First-principles data

- AgCuAuI2Br2 in Ama2: DFT (LDA) N(E) within ~0.4 eV of EF 0.786 states/eV per atom
- Ba1 Pb3 in #166: PBEsol+D3 N(E) within ~0.4 eV of EF 0.505 states/eV per atom
- Mo1 Ni4 Ru2 Si10 W1 in #5: AM05 N(E) within ~0.4 eV of EF 0.388 states/eV per atom
- Cu12 Sn1 Zn3 in #123, at a pressure of 8 GPa: MVS (remark: doubtful: the run may have ended in a false, metastable or unconverged electronic or spin state) N(E) within ~0.4 eV of EF 0.260 states/eV per atom
- B2 Ti3 Zr1 in #2, under biaxial strain of +1.5% in the (100) plane: DFT (PBEsol) N(E) within ~0.4 eV of EF 0.796 states/eV per atom, strain-induced change in total energy 6.144 meV/atom, mean in-plane stress (negative in compression) 4.654 GPa
- Ba1 Nb5 O8 in #83, under biaxial strain of +1.5% in the (001) plane: DFT (PBEsol) N(E) within ~0.4 eV of EF 0.201 states/eV per atom, strain-induced change in total energy 7.098 meV/atom, mean in-plane stress (negative in compression) 5.707 GPa
- Re3 S6 Se4 W2 in #8, at a pressure of 8 GPa: DFT (LDA) N(E) within ~0.4 eV of EF 0.303 states/eV per atom
- C1 Ge5 Pb1 Si4 Sn1 in #146, under biaxial strain of +2.4% in the (0001) plane: DFT (LDA) N(E) within ~0.4 eV of EF 0.170 states/eV per atom
- NiPd7Al8 in Cm: SG4 N(E) within ~0.4 eV of EF 0.423 states/eV per atom
- Fe4CoNi15 in P4/mmm, -3% uniaxial strain along [110]: HISS N(E) within ~0.4 eV of EF 0.199 states/eV per atom, spin polarization P close to the Fermi level -3.06 %, largest atomic spin magnetic moment 3.583 μ_B
- Ag1 Bi1 Te2 in #166, initial structure: R-3m: DFT (LDA) N(E) within ~0.4 eV of EF 0.261 states/eV per atom
- Hg2 Se6 Sn1 Zn3 in #5: hybrid DFT (HSE06) N(E) within ~0.4 eV of EF 0.119 states/eV per atom